formula & space group & theory & result \\
\hline
(110)-oriented Nd$_{2}$Sb$_{4}$Zn surface & P$\bar{4}$m2 & r2SCAN+rVV10 & surface energy 0.86 J/m2 \\
Nb2PdSe6 & C2/m & r2SCAN+rVV10 & shear modulus 22 GPa; Young's modulus 56 GPa \\
(0001)-oriented P$_{2}$Pr$_{3}$ surface & R$\bar{3}$m & r2SCAN+D4 & work function 3.31 eV \\
Au$_{3}$Rb$_{2}$ & Immm & r²SCAN & formation energy -0.34 eV/atom \\
(10$\bar{1}$0)-oriented Mo$_{2}$Sc$_{3}$Si$_{3}$ surface & P6$_{3}$/mcm & r²SCAN & work function 3.22 eV \\
BeP2 & C2/c & r2SCAN+rVV10 & calculated band gap 1.02 eV \\
As$_{8}$Cd$_{8}$RhSb$_{8}$Sn$_{7}$ & P1 & r2SCAN+rVV10 & shear modulus 18 GPa; Young's modulus 49 GPa \\
Ag$_{2}$BeSnTe$_{4}$ & I$\bar{4}$ & r²SCAN & formation energy -0.24 eV/atom \\